{"formula": "La2GaAl", "sg": "R3m", "xc": "r²SCAN+D3(BJ)", "frequency of the lowest Γ-point optical mode (negative values denote imaginary frequencies) [cm⁻¹]": 96.36}
{"formula": "RbCsNa2SeS", "sg": "#44", "xc": "MACE-MPA-0 (machine-learned potential)", "frequency of the lowest Γ-point optical mode (negative values denote imaginary frequencies) [cm⁻¹]": 42.71}
{"formula": "CaCdAgIn", "sg": "#216", "xc": "GGA-PBEsol", "frequency of the lowest Γ-point optical mode (negative values denote imaginary frequencies) [cm⁻¹]": 76.08}
{"formula": "MgCdSn2P4", "sg": "#82", "xc": "PET-OMat-S (machine-learned potential)", "frequency of the lowest Γ-point optical mode (negative values denote imaginary frequencies) [cm⁻¹]": 70.81}
{"formula": "HgZn4SSe4", "sg": "#160", "case": "(10-10) in-plane biaxial strain of -0.5%", "xc": "Stillinger-Weber (force field)", "frequency of the lowest Γ-point optical mode (negative values denote imaginary frequencies) [cm⁻¹]": 35.76}
{"formula": "Mg4SSeTe2", "sg": "#160", "xc": "MACE-MPA-0 (machine-learned potential)", "frequency of the lowest Γ-point optical mode (negative values denote imaginary frequencies) [cm⁻¹]": 31.51}
{"formula": "half-Heusler TiIrAs", "sg": "#216", "case": "P = 2 GPa", "xc": "GGA-PBEsol", "frequency of the lowest Γ-point optical mode (negative values denote imaginary frequencies) [cm⁻¹]": 207.8}
{"formula": "Mg3Hg2Te5", "sg": "R3m", "case": "at 4 GPa", "xc": "HSEsol", "frequency of the lowest Γ-point optical mode (negative values denote imaginary frequencies) [cm⁻¹]": 14.04}
{"formula": "Al2PAs", "sg": "P-4m2", "case": "at 1 GPa", "xc": "GGA-PBEsol", "frequency of the lowest Γ-point optical mode (negative values denote imaginary frequencies) [cm⁻¹]": 110.6, "orientation-averaged phonon thermal conductivity at 300 K [W m-1 K-1]": 50.98, "phonon thermal conductivity κph in the plane normal to c at 300 K [W m-1 K-1]": 53.68, "c-axis phonon thermal conductivity κph at T = 300 K [W m-1 K-1]": 45.58, "Tr(κL)/3 at 300 K with zero isotopic mass variance [W m-1 K-1]": 50.98}
{"formula": "Al3BN2P2", "sg": "#115", "case": "(001) in-plane biaxial strain of +0.8%", "xc": "HSE", "frequency of the lowest Γ-point optical mode (negative values denote imaginary frequencies) [cm⁻¹]": 185.3}
{"formula": "Ga2Te5 (digallium pentatelluride)", "sg": "#87", "case": "-1.2% [001] uniaxial strain", "xc": "r²SCAN", "frequency of the lowest Γ-point optical mode (negative values denote imaginary frequencies) [cm⁻¹]": 66.42, "direction-averaged optical dielectric constant": 12.11, "n∞ (orientational average)": 3.481}
{"formula": "BaSrCaAs2", "sg": "#36", "xc": "GGA-PBEsol", "frequency of the lowest Γ-point optical mode (negative values denote imaginary frequencies) [cm⁻¹]": 53.31}
{"formula": "epsilon-iron monosilicide", "xc": "GGA-PBEsol", "frequency of the lowest Γ-point optical mode (negative values denote imaginary frequencies) [cm⁻¹]": 213.1}
{"formula": "In5NP3As", "sg": "Imm2", "xc": "GGA-PBEsol", "frequency of the lowest Γ-point optical mode (negative values denote imaginary frequencies) [cm⁻¹]": 43.45, "orientation-averaged phonon thermal conductivity at 300 K [W m-1 K-1]": 15.07, "Tr(κL)/3 at 300 K with zero isotopic mass variance [W m-1 K-1]": 15.10}
{"formula": "Zr4PdAu", "sg": "P4/mmm", "xc": "r²SCAN", "frequency of the lowest Γ-point optical mode (negative values denote imaginary frequencies) [cm⁻¹]": 61.42}
{"formula": "VNi2Si3", "sg": "#115", "xc": "HSE", "frequency of the lowest Γ-point optical mode (negative values denote imaginary frequencies) [cm⁻¹]": 164.4}